At the scalar-relativistic MP2 level, the Xe–Bi pair (neutral atoms, isolated) (most stable electronic state found, E = 0 for the dissociated atoms) (remark: not checked against measurements; lacks spin-orbit coupling, which matters here) shows an interaction energy at a separation of 1.2 Å of 178.5 eV, an interaction energy at a separation of 1.3 Å of 122.5 eV, an interaction energy at a separation of 1.4 Å of 85.51 eV, an interaction energy at a separation of 1.5 Å of 60.44 eV, an interaction energy at a separation of 1.6 Å of 43.04 eV and an interaction energy at a separation of 1.8 Å of 22.06 eV.

According to HSE06-D3(BJ)//r2SCAN+rVV10, the etch step (*N)3Si(NH2) + HF(g) → (*N)2SiF(NH2) + *NH (HF breaking the Si-N back bond) on amorphous Si3N4 slab bearing 4.3 NH2 and 4.3 NH per square nanometer of surface (four-coordinate Si site, Si-N = 1.72/1.75/1.77/1.77 Å in the initial state, 1.77 Å bond dissociates, 1.16 nm² periodic cell) (remark: not checked against measurements; one patch of a glass that a learned potential made; one site of one small amorphous model; the surface is metastable, as it has a lower form) has a reactant adsorption energy (negative if bound) of -0.94 eV.

At the ωB97M-V/C-PCM//B3LYP-D4 level, Ge-O bond breaking by F⁻(aq) in GeO2 modeled as a Ge(OGeH3)(OH)2-OGeH3 cluster (3 additional explicit water molecules, 1 M etchant, associative pathway, not the lowest path found) (remark: this method missed its lab check) shows an overall free-energy barrier ΔG‡ (25 °C, largest climb from the reactants or any earlier minimum) of 63.4 kJ/mol.

At the r2SCAN level, C on Si's site next to interstitial K in alpha-quartz SiO2 (space group P3221) (charge +1, C1 symmetry, local vibrational mode: the highest of 4) (remark: its lab check passed, but had no case like this; may depend on the cell's size and k-points; may lie within the host's longitudinal optical band) shows a harmonic isotope shift ν(¹³C) − ν(¹²C) for substitution of the defect C atom of -13.8 1/cm.

According to r2SCAN + T-matrix and Boltzmann transport, the point defect La_In in rhombohedral GaInZnO4 (space group R3m) (ordered structure, neutral charge state, defect concentration 1×10²⁰ cm⁻³) (remark: this method missed its lab check; the real, disordered material conducts heat much less well) has an avg. phonon-defect relaxation rate 1/τ_def (f = 0.5 THz) of 0.0086 ns⁻¹, an avg. phonon-defect relaxation rate 1/τ_def (f = 1 THz) of 0.19 ns⁻¹, an avg. phonon-defect relaxation rate 1/τ_def (f = 1.5 THz) of 31 ns⁻¹, an avg. phonon-defect relaxation rate 1/τ_def (f = 2 THz) of 5.9 ns⁻¹, an avg. phonon-defect relaxation rate 1/τ_def (f = 3 THz) of 31 ns⁻¹ and an avg. phonon-defect relaxation rate 1/τ_def (f = 4 THz) of 46 ns⁻¹.

According to RPBE, a single Ni adatom on Mo(110) (remark: the same calculation in r2SCAN+rVV10 missed its lab check on metal adatoms) has an E_b of the adatom relative to the free atom (negative = bound) of -4.094 eV.

According to r2SCAN, Al on Si's site in TiSi2 (space group Fddd) has a q_Bader(Al) of 0.99 e, an atomic magnetic moment of aluminum of 0.0 μ_B, a defect relaxation volume of 3.8 Å³, a shortest Al-Si interatomic distance of 2.55 Å and a shortest Al-Ti interatomic distance of 2.61 Å.

According to r2SCAN+rVV10, P21/c Hf0.5Zr0.5O2 with 12.5% of the cations replaced by Ga, charge-balanced by O vacancies at 3.12% site concentration (film constrained in plane to the (111) net of the polar phase, biaxially strained by +2%, own lowest-energy orientation, alloy modeled by one Hf14Zr14Ga4O62 SQS) (remark: not checked against measurements) has a mean static dielectric constant at fixed strain of 19.4, an out-of-plane static dielectric constant (constant strain, long axis ~55° and twofold axis ~55° from the film normal, normal inside the obtuse angle) of 20.0, a mean optical dielectric constant of 4.75, a lowest principal static κ at fixed strain of 17.5, an intermediate principal static dielectric constant at constant strain of 20.1 and a highest principal static relative permittivity at constant strain of 20.5.

At the ωB97M-V//ωB97X-D3(BJ) level, the gas-phase dissociation TaF5(NMe3)⁻ → TaF4(NMe3) + F⁻ (remark: not checked against measurements) shows an energy of dissociation at 0 K of 3.41 eV.

At the r2SCAN+rVV10//rev-vdW-DF2 level, the reaction CH3C(CH)CHC(C)CH2* + O* → CH3C(C)CHC(C)CH2* + OH* on Ru(10-15) (remark: not checked against measurements) shows a reaction energy at infinite separation of the adsorbed species of -0.64 eV.

At the r2SCAN+rVV10 level, Si(100)-p(2×2) + 8.5 H/nm², adsorbed on the bare buckled-dimer surface (lateral cell area of 1.18 nm²) (remark: a rebuilt layer, which a real surface needn't reach; this method missed its lab check on level shifts) shows a modification-induced vacuum level shift, measured against the potential deep inside the slab of -0.41 eV.

According to DD-PBE0, molecular O2 at an interstitial site in a-In2O3 (adjacent to a void, where the charge 0 state is a triplet O2 molecule with one O bound to In (2.62 Å) and one bound to no metal) (remark: a learned potential made the glass; not checked against measurements, and a related check on crystals missed; one site in one model) has a (2-/0) thermodynamic transition level below the conduction band edge of 0.54 eV, a (1-/0) thermodynamic transition level below the conduction band edge of 0.28 eV and a (2-/1-) thermodynamic transition level below the conduction band edge of 0.80 eV.

At the r2SCAN level, the tin–vacancy pair moving on the gallium sublattice in monoclinic Ga2O3 (path: the lowest for long-range travel along one line, charge -2) (remark: depends on the cell's size; not checked against measurements) shows a lowest principal value of the migration dipole tensor, P_saddle − ⟨P_ground⟩ with the ground state averaged over its orientations (positive when it dilates the lattice) of -6.0 eV, an intermediate principal component of the activation elastic dipole, saddle point minus orientation-averaged ground state (positive if it expands the crystal) of 3.1 eV and a largest principal value of the saddle-point elastic dipole tensor relative to the orientationally averaged ground-state dipole tensor (positive for lattice expansion) of 15.1 eV.

At the LAK on r2SCAN geometries level, a Ga atom (neighbours O at 1.82, 1.84 and 1.94 Å; nearest metal In at 3.14 Å; 1.57 Å from the defect) with the most spin in its sphere at an O vacancy (charge +1; the missing O was bonded to 2 In and 1 Ga; nearest metals Ga at 1.6 Å, In at 2.5 Å, In at 2.6 Å, Zn at 2.9 Å and Ga at 2.9 Å) in amorphous oxide with a metal composition of In:Ga:Zn = 2:3:1 (remark: not checked against measurements; a learned potential made the glass; the isotropic part lacks core polarization; this form is never the stable one in HSE06) shows an isotropic hyperfine parameter for ⁶⁹Ga of 2074 MHz, a smallest-magnitude principal value of the ⁶⁹Ga hyperfine tensor of 2004 MHz, a principal value of A(⁶⁹Ga) with the second-largest magnitude of 2006 MHz and a ⁶⁹Ga hyperfine principal value (largest in magnitude) of 2213 MHz.

At the HISS + transition-state theory with a kT/h prefactor level, a dangling bond on a Si atom bound to one O and two other Si atoms in the vicinity of the interface of HfO2-capped nitrided SiO2 on Si(001) (0.4 Å into the Si from interface 4, the lower (001) face of Si against SiO2, total charge 0, reaction: Si• + H2 → Si-H + H) (remark: one path at one site in one model; the released atom ends up bonded, not free; more than one step, with one saddle converged; the same calculation in HSE06 missed its lab check) shows a base-10 logarithm of the zero-point-corrected forward rate in s⁻¹ at 125 °C of 2.0 and a base-10 logarithm of the zero-point-corrected forward rate in s⁻¹ at 400 °C of 6.7.

According to rev-vdW-DF2, an ordered monolayer of the sulfonic acid C8H18O3S (R-SO3H → RSO3* + H*, R = octyl, H* on a surface anion) on adsorbate-free monoclinic HfO2(001) surface (2.53 molecules/nm², 2 per cell) (remark: this kind of calculation missed its lab check; such tilts were far too large; includes a rearrangement of the surface) has a mean chain tilt from the substrate normal of 62.5 degrees.

According to TASK on r2SCAN geometries, InGaZnO4:Sn (R3m) at a doping concentration of 7.7×10²⁰ cm⁻³ (6.25% of Ga replaced) (Ga and Zn ordered into separate layers, periodic impurities in the neutral charge state, lattice vectors from r2SCAN before doping, SOC off) (remark: not checked against measurements) has a number of conduction electrons per impurity atom of 1.

At the binary-encounter-Bethe (BEB) theory on Hartree-Fock orbitals with an ωB97M-V threshold level, gaseous GeMe3(NHMe) (name: trimethyl(methylamino)germane) (remark: not checked against measurements) shows a total electron-impact ionization cross section Q_ion(10 eV) of 0.292 Å², a total electron-impact ionization cross section Q_ion(12 eV) of 0.786 Å², a total electron-impact ionization cross section Q_ion(15 eV) of 2.15 Å², a total electron-impact ionization cross section Q_ion(20 eV) of 6.14 Å², a total electron-impact ionization cross section Q_ion(30 eV) of 11.9 Å² and a total electron-impact ionization cross section Q_ion(50 eV) of 16.6 Å².

According to ωB97M-V//ωB97X-D3(BJ), the gas-phase dissociation ScCl2(NEtMe)⁺ (rearranged) → ScCl(NEtMe) + Cl⁺ (remark: not checked against measurements) has an energy of dissociation at 0 K of 10.37 eV.

According to harmonic transition-state theory on r2SCAN+rVV10//rev-vdW-DF2, the ligand-dissociation step Rh(cyclo[CCHCHCHCH])(CH2CHCHCH2)* ⟶ Rh(CH2CHCHCH2)* + cyclo[CCHCHCHCH]* at the Rh(111) surface (remark: the same calculation in rev-vdW-DF2 missed its lab check on barriers; the slab's lower magnetic state isn't used) has a log10 of the forward rate constant in s⁻¹ at 200 °C of 2.8, a log10 of the forward rate constant in s⁻¹ at 300 °C of 4.5, a log10 of the forward rate constant in s⁻¹ at 400 °C of 5.7 and a log10 of the reverse rate constant in s⁻¹ at 300 °C, per site at unit coverages of 12.5.

At the rev-vdW-DF2 on r2SCAN+rVV10 geometries level, one Ir atom on suspended single-layer 1H-MoS2 with two vertically aligned S vacancies, one per face (remark: the same calculation in r2SCAN+rVV10 missed its lab check) shows a binding energy at the most stable site, relative to the free atom (positive = bound) of 5.59 eV, a ΔE_TS for atom permeation, referenced to the gas-phase atom of -3.76 eV, an energy relative to an adatom on the pristine sheet at its deepest site of -2.13 eV and a ΔE_TS for passing through the sheet (ref. adatom on pristine sheet) of -0.30 eV.

According to HSE06-D3(BJ)//r2SCAN+rVV10, a neutral C atom on Si's site in H-covered Si(111) (1.15 nm² slab cell) (remark: r2SCAN+rVV10 missed its lab check) has a segregation energy from the eighth atomic layer to the top atomic layer (negative if favourable) of -0.96 eV, a segregation energy from the eighth atomic layer to the second atomic layer (negative if favourable) of -0.69 eV, a segregation energy from the eighth atomic layer to the third atomic layer (negative if favourable) of -0.28 eV and a segregation energy from the eighth atomic layer to the fourth atomic layer (negative if favourable) of -0.08 eV.

According to transition-state theory on rev-vdW-DF2//r2SCAN+rVV10, the reaction C (second layer) + Ge (top layer) → C (top layer) + Ge (second layer) (direct exchange between the top two layers; the two bonded atoms swap places directly, with no adatom or vacancy to help) on clean germanium-terminated silicon (001) surface, 2×1 (2.36 nm² slab cell) (remark: not checked against measurements) has a log₁₀ of the first-order rate constant for barrier crossing at 400 °C, in s⁻¹ of -2.4, a log₁₀ of the first-order rate constant for barrier crossing at 600 °C, in s⁻¹ of 1.3, a log₁₀ of the first-order rate constant for barrier crossing at 800 °C, in s⁻¹ of 3.7 and a log₁₀ of the first-order rate constant for barrier crossing at 1000 °C, in s⁻¹ of 5.3.

According to RPBE + dilute-defect thermodynamics, the point defect Ni_i in orthorhombic NiSi (space group Pnma) (non-split, open-site interstitial, lowest E_f of those found) (remark: not checked against measurements) has an E_f^eff (300 °C, stoichiometric) of 1.22 eV, an effective formation energy at 300 °C with 0.2 at.% excess Ni of 0.44 eV and an effective formation energy at 300 °C with 0.2 at.% excess Si of 2.33 eV.

At the r2SCAN level, C on O's site next to interstitial H in HfZrO4 (space group Pc) (polar orthorhombic phase, Hf and Zr in alternate (001) planes, charge -1, at a 4-fold site of O, C1 symmetry, local vibrational mode: the highest of 3, mainly a stretch of C-H) shows a kinetic energy distribution (KED) fraction for the H atom in the defect of 0.92 and a kinetic energy distribution (KED) fraction for the C atom in the defect of 0.08.

At the transition-state theory on r2SCAN-D4//PBE0-D3(BJ) with Lindemann falloff level, the gas-phase reaction Pt(MeCp)(CH3)3 → Pt(CH3)2 + cyclo[C(CH3)CH(CH3)CHCHCH] (remark: the same calculation in ωB97M-V missed its lab check on main-group rates) shows a log10 k (s⁻¹) at 300 °C in 100 Pa N2 of -4.6.

According to TASK, a vacant O site with 2 hydrogen atoms introduced, located close to where amorphous Al2O3 meets the (001) face of bixbyite In2O3 (distance from interface 1 into the amorphous Al2O3: 5.2 Å) (remark: one site in one model; the passivant doesn't stay bonded at the defect; includes a wider rearrangement of the stack; the same calculation in HSE06 missed its lab check) has a (+4/+2) charge-transition level measured from the valence-band top of bixbyite In2O3 of 1.67 eV.

At the ωB97X-D3(BJ) level, gaseous CMe2 (name: dimethylcarbon) (remark: a ground state's spin is unsure) shows a vibrational zero-point energy of 2.074 eV.

According to TASK, O vacancy in the vicinity of the a-InGaZn4O7/a-HfO2 interface (distance from interface 1 into the amorphous HfO2: 0.2 Å) (remark: one site in one model; one charge is only metastable; the defect moves or rebonds away from this site; a lower structure may be missing; the same calculation in HSE06 missed its lab check) has a thermodynamic transition level ε(+2/0) relative to the valence band maximum of amorphous InGaZn4O7 of 4.06 eV.

According to ωB97M-V/SMD//B3LYP-D4, the aqueous cleavage of the Si-N bond of SiF3-NHSiH3 (a cluster model of silicon nitride) by acid hydrolysis with H3O⁺ (3 further explicit waters, etchant at 1 mol/L, associative path) (remark: this method missed its lab check; no saddle was found, so a constrained structure stands in for it; probably too high, as the hydronium must stay beside the bond) has a free energy at 25 °C of the third activated complex (cleavage of the Si-N bond) with the separated reactants taken as zero of 29.3 kJ/mol.

At the LAK on r2SCAN geometries level, a Zn atom (bonded to 3 O; to 4 O without the defect; 2.45 Å from the defect) at an O vacancy (charge 0; the missing O was bonded to 1 In, 1 Ga and 1 Zn; nearest metals Ga at 1.7 Å, In at 1.8 Å, Zn at 2.5 Å, Zn at 3.3 Å and Zn at 3.5 Å) in amorphous oxide with a metal composition of In:Ga:Zn = 1:3:6 (remark: such values missed their lab check; a learned potential made the glass) shows a ⁶⁷Zn NQCC (C_Q) of 45.5 MHz.

At the HSE06 (relaxed in HSE06) level, fluorine substituting for oxygen in amorphous indium zinc oxide with In:Zn = 1:2 (relative to half a molecule each of F2 and O2, electron chemical potential at the CBM, O site with original nearest neighbours Zn at 1.96, 2.03 Å and In at 2.06, 2.46 Å) (remark: a learned potential made the glass; not checked against measurements; one site in one model) shows a formation energy at charge -1 of -0.05 eV.